{"formula": "CdZnSi2As4", "sg": "I-4, #82", "xc": "HSE", "computed band gap Eg [eV]": 1.69}
{"formula": "wurtzite gallium arsenide", "xc": "HSE", "computed band gap Eg [eV]": 1.44, "expt.": "GaAs (zincblende, F-43m): band gap 1.42 eV (298 K)"}
{"formula": "ZnGa2SnN4", "sg": "Pmn2_1, #31", "xc": "r²SCAN", "computed band gap Eg [eV]": 1.24}
{"formula": "CsNdNb2O7", "sg": "Pmc21", "xc": "GGA-PBEsol", "remark": "4f levels left out", "computed band gap Eg [eV]": 2.58, "expt.": "CsNdNb2O7 (phase not stated): band gap 3.64 eV (powder)"}
{"formula": "Ca5Si2O8(O2)", "sg": "P2_1/c, #14", "xc": "HSE", "computed band gap Eg [eV]": 4.74}
{"formula": "Ni3PdAu2", "sg": "C2/m, #12", "xc": "r²SCAN", "computed band gap Eg [eV]": 0.00}
{"formula": "SiPSe", "sg": "Pnna, #52", "xc": "HSE06+D3", "computed band gap Eg [eV]": 2.43}
{"formula": "PbMo2O5(SeO3)2", "sg": "P-1, #2", "xc": "G0W0 with spin-orbit coupling", "computed band gap Eg [eV]": 4.08}